{"compound": "monoclinic La2SiO5(010) deposited on β-BiF3(100)", "method": "r2SCAN+rVV10 with HSE06 band edges", "valence offset (film less substrate) [eV]": 1.11}
{"compound": "C substituting for Si at the interface between CaF2 and the Si(111) substrate", "system": "0.49×10¹⁴ atoms/cm²", "method": "r²SCAN", "remark": "an idealized interface; this method failed its lab check", "segregation energy (from the interior of Si) [eV]": -0.05, "potential step from the dopant (rise of CaF2's bands against Si's) [eV]": -0.02}